Calculated properties

reaction Sc(Me-amd)2* + H* → Sc(Me-amd)* + HMe-amd* on Sc/Si-terminated ScSi(010) (axes c < a < b), HMe-amd: N,N'-dimethylacetamidine, Me-amd: N,N'-dimethylacetamidinate by rev-vdW-DF2 (remark: the saddle is only one stage's, and another may be higher; DFT didn't follow the whole path) -> Sc–N distance in the transition state, breaking bond 3.18 angstrom, N···H distance in the TS geometry (bond making) 1.04 angstrom, ν_imag of the transition state (magnitude, slab frozen) 39 cm⁻¹, net charge on the adsorbate at the saddle point (Bader partitioning) -0.88 e, ΔZPE‡ (forward) 0.12 eV